Compound  System  Functional  Remark  Internuclear distance of the sulfur-hydrogen bond [Å]  Internuclear distance of the sulfur-carbon bond [Å]  Adsorbate–substrate bond distance d(S–In) [Å]  H···O distance of the donated hydrogen bond [Å]  Vertical distance above the highest heavy atom of the adsorbate-free surface [Å]
pristine bixbyite-type In2O3(111)  S atom (bonded to H and C, and to In of the surface; donating an H bond to O) of intact adsorbed EtSH, adsorption density 0.56 nm⁻²  r2SCAN+rVV10  at best metastable, as a reacted form is lower  1.36  1.83  2.81  2.18  1.4